DFT results

Q: What does DFT-PBE give for NiV5N4 (P-6m2, No. 187)?
A: The net spin moment is 0.1 μB/atom.

Task: estimate the DFT (r2SCAN) result for Na3Pd2Hg3 (I-42d, No. 122).
Answer: net spin moment 0.0 μB/atom

Task: estimate the r2SCAN+rVV10 result for In2Po2Te (Imm2, No. 44).
Answer: net spin moment 0.0 μB/atom

Q: What does DFT-PBE give for Eu2AlTaO6 (Fm-3m, No. 225)?
A: The net spin moment is 1.4 μB/atom.

Task: estimate the r2SCAN+rVV10 result for K3Rh6Ge2Sb4 (I4/mmm, No. 139).
Answer: net spin moment 0.0 μB/atom

Q: What does r2SCAN+rVV10 give for GdV3Te6 (P-1)?
A: The net spin moment is 1.3 μB/atom.

Task: estimate the r2SCAN+rVV10 result for MgPuO2(OH)4·2H2O (P1, No. 1) (remark: the magnetic order is undecided).
Answer: net spin moment 0.1 μB/atom

Task: estimate the DFT (r2SCAN) result for LiAsTe2 (Cc, No. 9).
Answer: net spin moment 0.0 μB/atom